Simulation summary

At the r²SCAN level, He bound to the Ni vacancy in Ni₂Si (Pnma, no. 62) (the lowest of the inequivalent Ni sites, He next to 5 Si and 8 Ni) shows a shortest He-Si distance of 2.37 Å, a shortest He-Ni distance of 2.54 Å and a distance of He from the nearest ideal Ni site (a vacated one) of 0.02 Å.